Computed values

* WC (P-6m2), free-standing 0.71 nm thick (0001) film, 5 atomic layers, both faces W-terminated, with 6.8 O atoms/nm² adsorbed in an ordered layer on the top face, 300 K, current along [1-100]: PBEsol + non-self-consistent spin-orbit coupling on rescaled r2SCAN geometries (remark: not checked against measurements) width-normalized ballistic conductance at ΔE_F = -0.2 eV 4.83 G₀/nm, width-normalized ballistic conductance at ΔE_F = -0.1 eV 4.73 G₀/nm, width-normalized ballistic conductance at ΔE_F = +0.1 eV 4.75 G₀/nm, width-normalized ballistic conductance at ΔE_F = +0.2 eV 4.58 G₀/nm